| Crystal | Case | Theory | Remark | Result |
|---|---|---|---|---|
| three-reactant thermal ALD of molybdenum on the Mo(110) facet, with a MoOCl4 dose, then a HI dose, then a H2 dose | doses: 10 Pa for 2 s then 100 Pa for 10 s then 100 Pa for 10 s, with 5 s purges | a mean-field microkinetic model on rev-vdW-DF2 (worse than guessing on published processes) | this model missed its lab check; saturation is unsure, as dense layers rebuild the surface; no growth of Mo, with solid MoO2 favoured; that may be false, as this functional puts deposition too far uphill | net Mo growth per cycle (100 °C) 0.00 atoms/nm²; net Mo growth per cycle (200 °C) 0.00 atoms/nm²; net Mo growth per cycle (300 °C) 0.00 atoms/nm²; net Mo growth per cycle (400 °C) 0.00 atoms/nm² |
| thermal ALD process for MoSi2 with Mo(PF3)6 as the first precursor and SiH3N(CH3)2 as the second reactant on Si-terminated tetragonal MoSi2(112) | doses: 10 Pa for 2 s then 100 Pa for 10 s, with 5 s purges | a mean-field microkinetic model on optB88-vdW//rev-vdW-DF2 (worse than guessing on published processes) | this model missed its lab check; saturation is unsure, as dense layers rebuild the surface; no growth of MoSi2, with solid SiC favoured; that may be false, as this functional puts deposition too far uphill | net Mo growth per cycle (400 °C) 0.00 atoms/nm²; net Si growth per cycle (400 °C) 0.00 atoms/nm² |